Simulation summary

ScZr8 (space group No. 139) by PBEsol → single-crystal elastic constant C33 109.8 GPa, single-crystal elastic constant C44 45.63 GPa, VRH Poisson's ratio 0.363, polycrystalline longitudinal elastic wave velocity vl 4.444 km/s, transverse sound velocity vt of the polycrystalline aggregate 2.062 km/s, θD^el 245.8 K
BaLaAu4 (space group I-4m2) by PBEsol → heat of formation -0.7 eV per atom
RuPt2Al4 (space group No. 12) by OFR2 → volume 15 Å^3/atom
PtSn4-type IrSn4(010) surface, 11.5 Å thick layer by HSE06 → E_vac − EF 4.5 eV
Rb2NaScBr6 (space group I4/m), neutral H interstitial, 30-atom cell by r2SCAN → maximum atomic displacement in the host lattice 0.237 Å
Pb2CdSSe2 (space group No. 107) by PET-OMat-S (machine-learned potential) → heat of formation -0.5 eV per atom
YMn4Al8 (space group No. 139), iron-for-manganese substitution (Fe_Mn), Fe doping level: 25% by PBEsol → density of states within about 0.4 eV of the Fermi energy 0.663 states/eV per atom, spin polarization P close to the Fermi level -10.67 %, net magnetic moment of the simulation cell (spin only) 7.205 μB, largest on-site spin moment 2.060 μB
Mn3Fe (space group No. 194) by PBEsol → lattice parameter along the a axis 4.899 Å, lattice parameter c 3.915 Å, density ρ 9.005 g/cm3, average nearest-neighbour interatomic distance 2.412 Å, separation of the closest pair of atoms 2.410 Å
ordered ZnAl0.5In0.5NO (space group No. 7) by N12-SX → median of the energy distribution of optical transitions 9.059 eV
Cs3F2Cl(10-10) surface (space group No. 164), 11.4 Å thick layer by TM → ionisation energy 5.2 eV
ordered Sn0.8Ge0.2SSe, neutral sulfur-site vacancy (V_S) (site 1 of 5) in a sheet, 30 atoms per supercell by HSE06 (remark: doubtful) → E_vac − EF 5.4 eV
Fe3Pd4Ni (space group C2/m) by r²SCAN+rVV10 → density of states within about 0.4 eV of the Fermi energy 0.645 states/eV per atom, spin polarization P close to the Fermi level -61.25 %, largest on-site spin moment 3.481 μB
Ta2NbW9 (space group No. 71) by PET-MAD-S 1.6 (machine-learned potential) → θD^el 317.9 K
MgO8Cl2 (space group P21/c), S substituting for O (site 4 of 4), 1 in 32 by TM (remark: doubtful: it includes the strain energy of another functional's geometry) → energy of substitution 2.7 eV
SiO2 (space group Ama2), H substituting for O (site 1 of 3), 1 in 32 by r²SCAN+rVV10 → net magnetic moment of the simulation cell (spin only) 1 μB, largest on-site spin moment 0.097 μB
GdScSi(100) surface (space group No. 139), 4.2 Å thick layer by r2SCAN (remark: doubtful: it includes the strain energy of another functional's geometry) → γ_surf 1.2 J/m^2